DFT results

1. HgGeSb2(11-20) surface in R3m, d_slab = 9.0 Å: r²SCAN (remark: doubtful: it includes the strain energy of another functional's geometry) surface formation energy 0.3 J m-2